At the RPBE on r2SCAN+rVV10 geometries level, a short-circuited MoN(0001)/ZnO(0001)/MoN(0001) capacitor with a wurtzite film and Mo-terminated electrodes (8 cation planes thick, NiAs-type MoN strained to fit the film, single domain) (remark: not checked against measurements; an interface reacted; a band edge is near the Fermi level in r2SCAN+rVV10, so carriers may spill into the film) shows an out-of-plane electric field in the film (negative if it opposes the polarization) of -1.5 MV/cm.